formula & symmetry & functional & result \\
\hline
CoGa2RuY & #119 & DFT (r2SCAN) & resistivity times mean free path along worst axis 63.8 ×10⁻¹⁶ Ω m²; spin polarisation of current -4 % \\
Au4CuMg3 & #123 & DFT (r2SCAN) & reflectance (450 nm) 79 %; reflectance (550 nm) 84 %; reflectance (633 nm) 85 %; reflectance (650 nm) 85 % \\
C6H14N8O4 & #14 & r2SCAN+rVV10 & electron mass (along a) 1.3 m_e \\
CuS4SbSn & #74 & DFT (r2SCAN) & nearest neighbours (Cu–S) 2.29 Å; nearest neighbours (Sn–S) 2.59 Å; nearest neighbours (Sb–S) 2.72 Å \\
FePd2Pt2Rh & #26 & DFT (r2SCAN) & plasma frequency 4.31 eV; rms Fermi velocity 3.58 ×10⁵ m/s; resistivity times mean free path 11.3 ×10⁻¹⁶ Ω m²; lowest plasma frequency 3.82 eV; highest plasma frequency 4.78 eV; resistivity times mean free path along best axis 9.13 ×10⁻¹⁶ Ω m² \\
Mg2CoGe & P63/mmc & DFT (r2SCAN) & interband ε2 (3 eV) 20; interband ε2 (5 eV) 8.0 \\
Y2PS & P4/mmm & DFT (r2SCAN) & volume 22 Å³/atom \\
Er6Zn23 & Fm-3m & DFT (r2SCAN) & energy of formation -0.4 eV/atom \\
F2OSeSm2 & #176 & DFT (r2SCAN) & mean Bader basin volume (Sm) 15.7 Å³; mean Bader basin volume (O) 12.4 Å³; mean Bader basin volume (Se) 30.8 Å³; mean Bader basin volume (F) 12.9 Å³ \\
K2LiPuBr6 & P21/c & r2SCAN+U & field gradient Vzz (K) -0.64 ×10²¹ V/m²; field gradient's asymmetry (K) 0.25; quadrupole coupling size (K) 0.937 MHz; highest NQR line (K) 0.474 MHz; field gradient Vzz (Li) -0.014 ×10²¹ V/m²; field gradient's asymmetry (Li) 0.75 \\
Cl8Fe2Fr & #12 & r2SCAN+U+rVV10 & mean Bader charge (Fr) 0.91 e; mean Bader charge (Fe) 1.60 e; mean Bader charge (Cl) -0.51 e \\
BaCePd2As2 & P-3m1 & hybrid DFT (HSE06) & calculated band gap 0.0 eV \\
BrO3SeY & #62 & DFT (r2SCAN) & hole mass (along a) 3.5 m_e; hole mass (along c) 5.6 m_e; hole mass (along b) 8.3 m_e \\
SbSi2Te3Y6 & #12 & r2SCAN+rVV10 & plasma frequency 2.90 eV; rms Fermi velocity 6.61 ×10⁵ m/s; resistivity times mean free path 39.5 ×10⁻¹⁶ Ω m²; lowest plasma frequency 2.55 eV; highest plasma frequency 3.18 eV; resistivity times mean free path along best axis 33.8 ×10⁻¹⁶ Ω m² \\
O12Tl2W3Zr & #166 & r2SCAN shifted to the HSE06 gap & refractive index at 589 nm (across c) 2.33; refractive index at 589 nm (along c) 2.38 \\
C18H14F4N2O2 & #2 & r2SCAN+rVV10 & mean Bader basin volume (C) 9.3 Å³; mean Bader basin volume (H) 5.5 Å³; mean Bader basin volume (O) 16.6 Å³; mean Bader basin volume (N) 13.7 Å³; mean Bader basin volume (F) 15.1 Å³ \\
InSnO2 & R-3m & DFT (r2SCAN) & states at the Fermi level per eV per atom of its element (In 5s) 0.013; states at the Fermi level per eV per atom of its element (In 5p) 0.007; states at the Fermi level per eV per atom of its element (Sn 5s) 0.12; states at the Fermi level per eV per atom of its element (Sn 5p) 0.24; states at the Fermi level per eV per atom of its element (O 2p) 0.033 \\
AuLa2O4 & #139 & DFT (r2SCAN) & mean Bader basin volume (La) 18.3 Å³; mean Bader basin volume (Au) 19.6 Å³; mean Bader basin volume (O) 13.0 Å³ \\
Cs2Mo2O7 (caesium dimolybdate) & #12 & r2SCAN+rVV10 & electron mass (at 14° from the normal to the ab plane) 3.3 m_e; electron mass (at 14° from a) 5.2 m_e; electron mass (along b) 6.8 m_e \\
Ag6Ba2Ca & #191 & DFT (r2SCAN) & electrons per atom (filled shells, Ba 5p) 6.0; band centre from the Fermi level (filled shells, Ba 5p) -14.04 eV; electrons per atom (filled shells, Ag 4d) 9.9; band centre from the Fermi level (filled shells, Ag 4d) -4.90 eV \\
CeRuH5 & Immm & DFT (r2SCAN) & states at the Fermi level 0.48 per eV per atom \\
SbF3 & Imm2 & r2SCAN+rVV10 & mean Bader charge (Sb) 2.26 e; mean Bader charge (F) -0.75 e \\
Au7LaZn5 & #44 & DFT (r2SCAN) & permittivity at 633 nm (ε1) -16; permittivity at 633 nm (ε2) 19 \\
HfZrGe2 & R-3m & DFT (r2SCAN) & states at Fermi level with spin-orbit coupling 0.20 per eV per atom \\